First-principles data

r2SCAN run on SnGe2Si [I-42d] finished: B/G ratio = 1.40, speed of longitudinal sound waves = 5.20 km/s, transverse sound velocity = 3.15 km/s, vm = 3.48 km/s, Debye characteristic temperature = 356 K, minimum lattice contribution to the thermal conductivity = 0.76 W/mK
r2SCAN run on SrNi4In2 [I4/mcm, no. 140] (remark: metallic, and in good metals electrons carry most of the heat) finished: B/G ratio = 2.53, speed of longitudinal sound waves = 4.20 km/s, transverse sound velocity = 2.14 km/s, vm = 2.40 km/s, Debye characteristic temperature = 275 K, minimum lattice contribution to the thermal conductivity = 0.70 W/mK